r2SCAN + spin-orbit coupling predicts that VRhPt4 (space group Cmc21) has a Rh orbital magnetic moment (spin quantization axis along a) of 0.016 μ_B, an orbital moment of V for c-axis magnetisation of 0.036 μ_B and an orbital moment of Rh for c-axis magnetisation of 0.000 μ_B.